Calculated properties

Calculations on the 121Sb Mössbauer spectrum of Ca2Pd4SbAs3 (No. 115) with r²SCAN yield an isomer shift against InSb (Sb) of -0.60 mm/s, a quadrupole coupling (Sb) of 7.50 mm/s, a field gradient Vzz (Sb) of -17.1 ×10²¹ V/m² and a field gradient's asymmetry (Sb) of 0.00.
Calculations on LaRh2In4 (No. 62) with r²SCAN yield a plasma frequency of 3.19 eV, a rms Fermi velocity of 3.69 ×10⁵ m/s, a resistivity times mean free path of 19.3 ×10⁻¹⁶ Ω m², a lowest plasma frequency of 2.28 eV, a highest plasma frequency of 4.32 eV and a resistivity times mean free path along best axis of 11.4 ×10⁻¹⁶ Ω m².